First-principles data

[r2SCAN] reduced-density amorphous InGaZnO₄ (ρ = 5.24 g cm⁻³), In atom (bonded to 5 O; 3.71 Å from the defect) at an O vacancy holding one H (charge +1; as H on metal; the missing O was bonded to 1 Ga and 2 Zn; nearest metals Ga at 1.9 Å, Zn at 2.1 Å, Zn at 2.2 Å, Zn at 3.0 Å and Ga at 3.0 Å) (remark: not checked against measurements; a learned potential made the glass; includes a lasting rearrangement of the glass; without the cell's charged background, about 0.2 eV higher per unit of positive charge; with the core hole its sign may differ): initial-state In 1s binding-energy shift (relative to its element's mean in the defect-free film) = 0.27 eV, initial-state In 1s binding-energy shift (relative to the same atom without the defect) = 0.38 eV